DFT results

MgO (magnesium oxide), interstitial As atom by r2SCAN (remark: the guest may have taken a host atom's site; this charge state isn't settled) -> d_min(As–O), q = +5 1.77 Å, d_min(As–Mg), q = -3 2.30 Å
the gas-phase ligand exchange TiCl4 + Si2H6 → TiHCl3 + SiH3SiH2Cl by PBE0-D3(BJ)//ωB97X-D3(BJ) (remark: not checked against measurements) -> heat of reaction ΔH at 298 K 89.1 kJ mol⁻¹
intermetallic SrHg2 in P6/mmm, hexagonal, r2SCAN-relaxed structure by r2SCAN + Boltzmann transport with a constant mean free path (remark: this method missed its lab check; the lattice has imaginary phonons at 295 K in one or more functionals; a component's sign depends on the scattering that is assumed) -> ordinary RH (B ∥ a, B → 0, 295 K) -0.662 ×10⁻¹⁰ m³/C, 295 K low-field ordinary Hall coefficient (B along c, electrons negative, holes positive) 7.98 ×10⁻¹⁰ m³/C, low-field ordinary Hall constant at 295 K, averaged over field directions (positive if hole-like) 2.22 ×10⁻¹⁰ m³/C
missing oxygen atom in the amorphous Ga2O3 network, simulation cell of 180 atoms, sample ID 1 by HISS (remark: a learned potential made the glass; not checked against measurements; the highest saddle's energy is only estimated) -> activation energy for long-range migration out of the deepest trap site, charge +2 2.16 eV
a free-standing (-101) film of 8 cation layers cut from monoclinic (P21/c) HfO2, with 3 H2O taken up on each face per 35 Å² cell by r2SCAN+rVV10 (remark: not checked against measurements; sensitive to the arrangement of H) -> magnitude of the vacuum-level offset between the two faces 0.07 eV, shift in bulk-based ionization potential from the bare-slab value (averaged over both surfaces) -0.69 eV
InGaZnO4 with an amorphous structure, Ga atom (bonded to 4 O at 1.81 to 1.92 Å), quenched sample no. 2, free of defects by r2SCAN with semicore states (remark: such values missed their lab check; a learned potential made the glass) -> C_Q(⁷¹Ga) -18.0 MHz
bare α-Al2O3(0001), C atom (bonded to H, 2 C and Ru; one of 8 alike) of intact adsorbed Ru(EtCp)2, coverage 0.73 per nm² by r2SCAN ΔSCF on r2SCAN+rVV10 geometries (remark: its lab check passed, but had no case like this) -> C 1s binding energy (referenced to the vacuum level of the adsorbate-free surface, calibrated to one measured line) 290.15 eV
gas-phase reaction GeH2I2 → GeH2I + I by a collision-limit estimate on ωB97M(2)//PBE0-D3(BJ) (remark: not checked against measurements) -> upper bound on log10(k∞/s⁻¹) at 200 °C -12.5, upper bound on log10(k∞/s⁻¹) at 300 °C -7.4, upper bound on log10(k∞/s⁻¹) at 400 °C -3.8
pristine TiN(100), reaction [C6H13S]* + MoO2Cl2 → Cl* + [C6H13S]MoO2Cl at a full inhibitor layer of hexanethiol (bound by HexSH → C6H13S* + ½ H2; 5.6 per nm²), less one molecule per cell,, surface cell area 1.78 nm² by rev-vdW-DF2//r2SCAN+rVV10 (remark: not checked against measurements; its electronic state is in doubt) -> reaction energy to the adsorbed products, relative to the separated reactants -0.58 eV
β-Si3N4(0001) with 6.0 NH2 and 6.0 NH per nm², band of the Si-N stretch of NH2 bonded to Si (mixed with the motion of the slab's own bonds; one mode per cell) at the reacting site before the step N-H* + Si(nPr)Cl3 → N-Si(nPr)Cl2* + HCl, 1.5 nm² cell by PBEsol (remark: not checked against measurements) -> out-of-plane IR intensity per cell 14 km/mol
amorphous 1:1:2 indium-gallium-zinc oxide, In atom (bonded to 5 O at 2.07 to 2.24 Å), quenched sample no. 3, free of defects by r2SCAN with semicore states (remark: such values missed their lab check, which had only other elements; a learned potential made the glass) -> C_Q(¹¹⁵In) -239 MHz
S at the Σ3 [1-10] symmetric tilt grain boundary with (111) boundary plane in bcc Mo, interstitial solute, N/A = 5.82 nm⁻² by r2SCAN (remark: the solute changed the boundary's structure) -> shortest sulfur-molybdenum distance 2.37 Å, Bader charge qB of the S impurity -1.22 e, change in grain boundary normal expansion with respect to the clean boundary 0.69 Å
cyclo[CCH2CH2CHCHCH2CH2CH]* → cyclo[CCH2CH2CHCHCHCH2CH]* + H* on Al-terminated θ-CuAl2(001) by rev-vdW-DF2 (remark: not checked against measurements) -> reaction energy with each species adsorbed separately 0.29 eV
freestanding Hf0.5Zr0.5O2 membrane with (110) faces and 8 cation layers, derived from the polar oIII polymorph (Pca2_1), P ∥ c, alternating Hf/Zr planes, 3 H2O(ads)/37 Å² on each face by LDA on r2SCAN+rVV10 geometries (remark: not checked against measurements) -> E_rel w.r.t. monoclinic P21/c bulk and H2O(g) at 0 K -163.6 meV per cation, E(parent bulk) − E(monoclinic P21/c bulk) 43.9 meV per cation
gaseous RhH2F, name: fluorodihydridorhodium by B2GP-PLYP-D3(BJ)//ωB97X-D3(BJ) (remark: not checked against measurements; a species has a lower, rearranged form) -> vertical ionization energy 10.05 eV, VEA 1.07 eV, adiabatic electron affinity Eea 2.27 eV
Ru in P63/mmc, adsorbed atomic O on the (0001) surface, unreconstructed, with the A step (close-packed, with a square microfacet), on the vicinal (01-19) surface with terraces 10.5 Å wide on average, between A and B steps in turn, one O per 8.1 Å of step, with O at the step, in an hcp hollow, bonded to 2 Ru of the step's edge and 1 Ru of the terrace by PBEsol (remark: not checked against measurements) -> ΔE vs. lowest-energy terrace site -0.03 eV